First-principles data

Crystal	System	Theory	Cr partial atomic charge (IAO) [e]	Mean q$_{IAO}$ per NO$_3$ ligand [e]	IAO group charge averaged over the water ligands [e]	IAO charge on the most positive H [e]	net spin population (α − β) on Cr
aqueous [Cr(NO$_3$)$_2$(H$_2$O)$_4$]⁺ ion	octahedral, quartet, ligand bound by 2 O; ligand, in any protonation state: nitrate	ωB97M-V/SMD//B3LYP-D4 with no outer waters	1.57	-0.66	0.19	0.453	2.94